With ωB97X-D3(BJ), we obtain for the gas-phase ligand exchange RhCl3 + SiH3N(CH3)2 → Rh(N(CH3)2)Cl2 + SiH3Cl (remark: a ground state's spin is unsure) an entropy change from separated reactants to the triplet-path TS at 298 K and 1 bar of -185.3 J/(mol K) and a zero-point vibrational energy (ZPVE) contribution to the enthalpy of activation from the isolated reactants on the triplet surface of 6.1 kJ mol⁻¹. With B3LYP-D4/C-PCM with no outer waters, we obtain for [Rh(NO<sub>3</sub>)(H<sub>2</sub>O)<sub>5</sub>]²⁺ in aqueous solution (octahedral, singlet, ligand bound by 1 O; ligand, in any protonation state: nitrate) a distance between rhodium and the coordinating oxygen of the ligand of 2.016 angstrom, a length of the shortest Rh–OH₂ bond of 2.037 angstrom and a longest Rh–OH2 bond length of 2.056 angstrom. With DD-RSH-CAM, we obtain for Ir incorporated on the Zn sublattice in tetragonal ordered Mg<sub>0.5</sub>Zn<sub>0.5</sub>Se (P-4m2, #115) (ordered alloy) a minimum Ir–Se interatomic distance in charge state -1 of 2.45 angstrom and an off-centre displacement of the Ir atom at charge -1 of 0.48 angstrom. Calculations on an O atom (bonded to 2 Si at 1.63 Å with an angle of 122°; 4.3 Å from the defect's centre; 3.1 Å into the amorphous SiO2 from the interface at the Si face (0001) of 4H-SiC) at an O vacancy (charge 0; 5.4 Å into the amorphous SiO2 from the interface at the C face (000-1) of 4H-SiC) in a stack of nitrided SiO<sub>2</sub> on the (0001) and (000-1) faces of 4H-SiC with HSE06 ΔSCF (remark: atoms' shifts narrowly missed their lab check; one small model of the interface) yield an oxygen 1s binding energy minus its average over the interior of the amorphous SiO<sub>2</sub> lacking the defect of -0.84 eV.